Computed values

| Crystal | Symmetry | Case | Method | Remark | Result |
|---|---|---|---|---|---|
| low quartz (silicon(IV) oxide) | - | Ge_Si–C_O center, ground-state structure at each charge state q | DFT (r2SCAN) | the supercell may bias an open shell's anisotropy; not checked against measurements | slope of the defect formation energy versus biaxial strain in the (001) plane (tensile positive) for charge state 0 -56 meV/%; rate of change of the formation energy with uniaxial-stress tensile strain along [100], q = 0, lowest value over orientations -58 meV/%; dE_f/dε for uniaxial stress ∥ [100] (ε > 0 in tension, q = 0, max. over orientations) -4 meV/% |
| α-Al2O3 | R-3c | Hf on Al's site next to Hf on Al's site, in its lowest form at each charge | DFT (r2SCAN) | the spin is unsure; the supercell may bias an open shell's anisotropy; not checked against measurements | slope of the defect formation energy versus biaxial strain in the (001) plane (tensile positive) for charge state 0 -529 meV/%; rate of change of the formation energy with uniaxial-stress tensile strain along [100], q = 0, lowest value over orientations -228 meV/%; dE_f/dε for uniaxial stress ∥ [100] (ε > 0 in tension, q = 0, max. over orientations) -161 meV/% |
| monoclinic hafnium(IV) oxide | - | Ti_Hf–S_O center, ground-state structure at each charge state q | DFT (r2SCAN) | the supercell may bias an open shell's anisotropy; not checked against measurements | strain derivative of the defect formation energy, dE_f/dε, for biaxial tension in the (001) plane, q = -1, EF at the VBM -200 meV/%; dE^f/dε under [100] uniaxial tension, charge state -1, EF = EV -62 meV/% |
| β-gallium sesquioxide | - | Cd_Ga defect, ground-state structure at each charge state q | DFT (r2SCAN) | the supercell may bias an open shell's anisotropy; not checked against measurements | strain derivative of the defect formation energy, dE_f/dε, for biaxial tension in the (001) plane, q = +1, EF at the VBM -125 meV/%; dE^f/dε under [100] uniaxial tension, charge state +1, EF = EV -9 meV/% |